HSE06 (partly with r²SCAN force constants) + T-matrix and Boltzmann transport predicts that Cr_C in cubic diamond (carbon) (q = -1, 1 unpaired spin, defect density 1e20 cm⁻³, without phonon-carrier scattering) (remark: the same calculation in r2SCAN missed its lab check on dopants that give free carriers; leaves out scattering by the defect's spin or reorientation; rough, as its electronic state depends on the k-points) has a suppression of the phonon thermal conductivity at 300 K of 75 % and an extra thermal resistivity at T = 300 K of 1.2 m K/kW. PBEsol at r²SCAN's lattice predicts that P_O in wurtzite zinc oxide (space group P63mc) (-1 charge state, C_3v configuration) has an average P–Zn bond length over 4 bonds to the defect P of 2.212 Å.